Simulation summary

1. tetragonal magnesium gold aluminum selenide (Mg<sub>2</sub>AuAlSe<sub>4</sub>) in I-42m, #121, (001) slab, outermost layer a half layer of Mg, subsurface 2 Se, from the bulk band edges: r2SCAN+rVV10 ionization potential 6.6 eV
2. rhombohedral magnesium nickel oxide (MgNi<sub>4</sub>O<sub>8</sub>) in R-3m, #166, (10-11) slab, outermost layer O, subsurface O and MgNi<sub>2</sub>, from the bulk band edges: r2SCAN+U ionization potential 6.8 eV
3. monoclinic strontium nickel ruthenium oxide (SrNiRuO<sub>6</sub>) in C2, #5, (021) slab, outermost layer O, subsurface 2 O, from the bulk band edges: r2SCAN+U ionization potential 6.5 eV
4. orthorhombic calcium magnesium boride (CaMgB<sub>14</sub>) in Imma, #74, (110) slab, outermost layer a half layer of Mg, subsurface 2 B, from the bulk band edges: HSE06 ionization potential 5.3 eV
5. banalsite (Na<sub>2</sub>BaAl<sub>4</sub>Si<sub>4</sub>O<sub>16</sub>) in Iba2, #45, (100) slab, outermost layer O (out of AlO<sub>3</sub>), subsurface Si, AlO<sub>2</sub> (out of AlO<sub>3</sub>) and 2 O, from the bulk band edges: HSE06 ionization potential 9.2 eV
6. Na2Mn3Cl8 in R-3m, (10-11) surface, ending in Na over 2 Cl, from the bulk band edges: r2SCAN+U ionization potential 6.6 eV
7. t-ZrO<sub>2</sub>, (101) slab, outermost layer O, subsurface O and 2 Zr, from the bulk band edges: r2SCAN ionization potential 7.5 eV
8. Na14Mn2O9 in P-3, (10-10) surface, ending in Na over NaO, from the bulk band edges: HSE06 ionization potential 3.2 eV
9. monoclinic yttrium scandium chromium sulfide (Y<sub>2</sub>ScCrS<sub>6</sub>) in P2<sub>1</sub>/c, #14, (111) slab, outermost layer S, subsurface 3 S, from the bulk band edges: r2SCAN ionization potential 6.3 eV
10. orthorhombic CsSeCN in Pnma, #62, (100) slab, outermost layer Se, subsurface C (out of CsC), N, Cs (out of CsC) and Se, from the bulk band edges: r2SCAN+rVV10 ionization potential 6.8 eV
11. In3GaSb4 in I-42m, (101) surface, ending in In over Sb, from the bulk band edges: r2SCAN+rVV10 ionization potential 4.7 eV
12. orthorhombic Cd<sub>4</sub>Te<sub>3</sub>S in Pmm2, #25, (010) slab, outermost layer CdS, subsurface CdTe, from the bulk band edges: r2SCAN+rVV10 ionization potential 5.5 eV
13. monoclinic La<sub>2</sub>Ti<sub>2</sub>O<sub>7</sub>, (100) slab, outermost layer TiO<sub>2</sub>, subsurface TiO, from the bulk band edges: HSE06 ionization potential 6.9 eV
14. SrV2O6 in Pnma, (001) surface, ending in O over O and VO, from the bulk band edges: r2SCAN ionization potential 7.5 eV
15. orthorhombic KY(SeO<sub>3</sub>)<sub>2</sub> in Pnma, #62, (101) slab, outermost layer O, subsurface 2 K, from the bulk band edges: r2SCAN ionization potential 5.8 eV
16. Ca3SiN3F in C2/c, (010) surface, ending in 2 Ca over 2 N, from the bulk band edges: HSE06 ionization potential 2.9 eV